Computed values

formula	space group	theory	result
Ca<sub>5</sub>Mn<sub>4</sub>O<sub>10</sub>	C2	r2SCAN+U	atomic volume 13 A^3/atom
BiCuF<sub>6</sub>	R-3	DFT-r2SCAN	formation energy from the elements -2.1 eV atom⁻¹
SrVTe3	P63/mmc	DFT-PBE	maximum local magnetic moment 1.59 Bohr magnetons; magnetisation μ<sub>0M</sub> 0.09 T; magnitude of the spin polarization at the Fermi level 30 %; FM stabilisation energy against the most favourable competing order 41 meV per magnetic atom
Ca<sub>2</sub>CoFeO<sub>6</sub>	R-3	r2SCAN+U	density 4.57 g/cm^3; signed distance to the hull of all other phases (positive above) 59 meV atom⁻¹